DFT results

With r²SCAN+rVV10, we obtain for a w-GaN(0001) parallel-plate capacitor (RhAl(110) plates, shorted, V = 0) (8 cation planes thick, CsCl-type RhAl strained to fit the film, abrupt single-domain model, at the interface that the polarization points toward) (remark: not checked against measurements; the electrode is strained by up to 7.4%) a distance from the film's outermost cations to the electrode's first plane of 2.46 Å, a buckling of the electrode's first plane of 0.18 Å, a Bader charge of the nearer half of the electrode of -1.28 e/nm², a mean Bader charge of the film's outermost N of -1.58 e and a greatest height of the film's N beyond its outermost cations of -0.66 Å.
Calculations on a T-phase (P4mm) KNbO$_{3}$ (001) layer between two grounded Pd (001) contacts (17 cation planes thick, ending in NbO2, fcc Pd strained to fit the film, abrupt single-domain model, at the interface that the polarization points toward) with r²SCAN+rVV10 (remark: not checked against measurements) yield a distance from the film's outermost cations to the electrode's first plane of 2.07 Å, a buckling of the electrode's first plane of 0.00 Å, a Bader charge of the nearer half of the electrode of -0.70 e/nm², a mean Bader charge of the film's outermost O of -1.16 e and a greatest height of the film's O beyond its outermost cations of -0.12 Å.